First-principles data

Calculations on the reaction [Co(H2O)6]³⁺ + C6H5N3 ⇌ [Co(C6H5N3)(H2O)5]³⁺ + H2O in aqueous solution (ligand, in any protonation state: benzotriazole) with ωB97M-V/SMD//B3LYP-D4 with 12 explicit outer waters (remark: this method missed its lab check; the method's mean absolute error on like measurements is 1.8 log units) yield a log10 of the binding constant at 25 °C of 2.6 and a standard Gibbs energy of reaction at 25 °C of -14.8 kJ/mol. With r2SCAN+rVV10, we obtain for a 5-atom Ru cluster on a single sheet of h-BN (lowest-energy non-flat-lying structure) a shortest Ru-Ru distance within the cluster of 2.24 Å, a shortest distance to a surface N atom of 2.20 Å, a net Bader charge on the cluster of 0.35 e, a net Hirshfeld spin moment on the cluster of 0.1 μB and an adhesion energy against the free cluster frozen in this shape (positive if bound) of 2.23 eV. Calculations on an O atom (bonded to 2 Ga and 1 Zn at 1.82 to 2.04 Å) (the lower in coupling of 2 such) in amorphous indium gallium zinc oxide with an atomic ratio of In:Ga:Zn = 1:3:6 (pristine, quenched model 1) with HSE06 on r2SCAN geometries (remark: such values missed their lab check; a learned potential made the glass) yield a quadrupole coupling C_Q of ¹⁷O of 5.21 MHz. Calculations on an interstitial Ru in PSG, P/Si = 0.125 (defect charge +1, EF at mid-gap, mean over cells (lowest-energy site in each)) with HSE06 on r2SCAN geometries (remark: not checked against measurements; the glass is a bond-switching model) yield a solution energy (against a free Ru atom) of -1.87 eV. With r2SCAN on r2SCAN+rVV10 geometries, we obtain for a surface Ge atom (bonded to H and 3 Si; level with the surface's top heavy atom) of (2×1)-reconstructed Si0.5Ge0.5(100) with each dimer atom capped by a single H (remark: one random arrangement of the alloy) a Bader charge of Ge (ground state) of 0.02 e and a Bader charge of Ge (with the core hole, counting its charge) of -0.60 e. Calculations on GaAs (F-43m) with C on 1.56% of the As sites (3.4×10²⁰ cm⁻³) (periodic array of neutral dopants, at the undoped r2SCAN lattice, no spin-orbit coupling) with LAK on r2SCAN geometries (remark: not checked against measurements) yield a Fermi level below the valence band edge of 0.136 eV and a Fermi level below the conduction band edge of 1.445 eV. Calculations on Ni2B (dinickel boride) (I4/mcm) with r2SCAN + Boltzmann transport (remark: this method missed its lab check) yield a phonon-limited resistivity at 673 K (along a) of 24.8 μΩ cm, a phonon-limited resistivity at 673 K (along c) of 15.9 μΩ cm and a phonon-limited resistivity at 673 K (averaged over directions) of 20.9 μΩ cm. With r2SCAN-D4/SMD//B3LYP-D4, we obtain for the aqueous oxidation of the Si-As bond of Si(OH)3-AsH2 (a cluster model of arsenic-doped silicon) by peracetic acid (3 extra explicit H2O, [etchant] = 1 M, multistep oxidation pathway) (remark: this method missed its lab check) a Gibbs energy of the product complex relative to the separated reactants (25 °C) of -376.2 kJ/mol. With HSE06 (partly with r2SCAN force constants) + T-matrix and Boltzmann transport, we obtain for a magnesium atom occupying a gallium lattice site in zinc-blende gallium phosphide (1×10²⁰ cm⁻³ of defects in the -1 charge state, neglecting phonon-carrier scattering) (remark: the same calculation in r2SCAN missed its lab check on dopants that give free carriers; the defect's scattering is probably a little low) a lattice thermal conductivity at 300 K (free paths limited by boundaries to 20 nm) of 7.32 W/(m K), a lattice thermal conductivity at 300 K (free paths limited by boundaries to 100 nm) of 17.3 W/(m K) and a lattice thermal conductivity at 300 K (free paths limited by boundaries to 1000 nm) of 37.1 W/(m K). With optB88-vdW//rev-vdW-DF2, we obtain for the reaction CH2CO* → CH2* + CO* on Co(0001) (remark: the same calculation in rev-vdW-DF2 missed its lab check) an activation barrier from the adsorbed reactant of 0.07 eV and an energy of the transition state relative to the gas-phase reactant of -1.28 eV. With DD-PBE0, we obtain for F on O's site in amorphous Ga2O3 (at an O site originally bonded to Ga at 1.86 Å, Ga at 1.94 Å, Ga at 2.05 Å, Ga at 2.08 Å) (remark: a learned potential made the glass; not checked against measurements; one site in one model; the ion has left its site, so it's more like an interstitial near a neutral vacancy; a lower form of another sort isn't counted) a transition level below conduction band (+1/-1) of 0.47 eV. Calculations on an isolated pair of neutral Mg and Mn atoms (lowest electronic state found, relative to the separate atoms) with scalar-relativistic ωB97M-V (remark: not checked against measurements) yield an interaction energy (0.15 Å apart) of 10316.5 eV, an interaction energy (0.2 Å apart) of 5880.0 eV, an interaction energy (0.25 Å apart) of 3710.1 eV, an interaction energy (0.3 Å apart) of 2523.2 eV, an interaction energy (0.35 Å apart) of 1714.4 eV and an interaction energy (0.4 Å apart) of 1185.8 eV. Calculations on a free-standing 1.18 nm thick (100) film of Pt (Fm-3m) (6 atomic layers, 300 K, current along [001]) with GGA-PBEsol (remark: not checked against measurements) yield a ballistic conductance per width (Fermi level shifted by -0.2 eV) of 28.5 G₀/nm, a ballistic conductance per width (Fermi level shifted by -0.1 eV) of 26.6 G₀/nm, a ballistic conductance per width (Fermi level shifted by +0.1 eV) of 20.7 G₀/nm and a ballistic conductance per width (Fermi level shifted by +0.2 eV) of 19.1 G₀/nm. With LAK on r2SCAN geometries, we obtain for an O atom (bonded to 1 In and 2 Ga; 3.93 Å from the defect) at interstitial H (charge -1; as a hydroxyl; nearest metals Ga at 2.4 Å, In at 2.5 Å, Zn at 2.7 Å, In at 2.9 Å and In at 3.0 Å) in a-InGaZnO4 (low density, 4.75 g/cc) (remark: such values missed their lab check; a learned potential made the glass; metals trap two of the electrons, and in HSE06 such forms are almost never as stable as charge +1) a quadrupole coupling C_Q of ¹⁷O of 4.95 MHz. With PBE0-D3(BJ)//ωB97X-D3(BJ), we obtain for the gas-phase dissociative ionization e⁻ + InMe2(vinyl) → InMe2⁺ + C2H3 + 2 e⁻ (remark: not checked against measurements) a thermochemical threshold energy at 0 K of 8.75 eV. With rev-vdW-DF2, we obtain for the decomposition of surface-bound CF2O to surface-bound CF2 and oxygen adatom on Mo(110) (remark: not checked against measurements) a reaction energy (each species adsorbed separately) of -1.02 eV.